Calculated properties

Crystal, Symmetry, Case, Functional, Result
cubic Na2TaNbO6, "Fm-3m, cubic", -, PBEsol, arithmetic mean of the Voigt and Reuss shear moduli 111.9 GPa; isotropic Young's modulus in the Voigt–Reuss–Hill (VRH) scheme 283.1 GPa; elastic tensor component C11 453.5 GPa; elastic tensor component C12 74.18 GPa; elastic tensor component C44 77.49 GPa; frequency of the highest optical mode at Γ in the computed cell 954.4 cm-1
epsilon-TaN, "P-62m, hexagonal", "(10-10) surface plane, 12.1 Å slab", PBE, density of states N(E) averaged over approximately EF ± 0.2 eV 0.350 states/eV per atom